Ag on W's site in free-standing monolayer 2H-WSe2
functional: r²SCAN+rVV10
stable charge state at midgap Fermi level: 0.00 e

vanadium on W's site beside C on S's site in free-standing monolayer 2H-WS2
functional: rev-vdW-DF2
stable charge state at midgap Fermi level: -1 e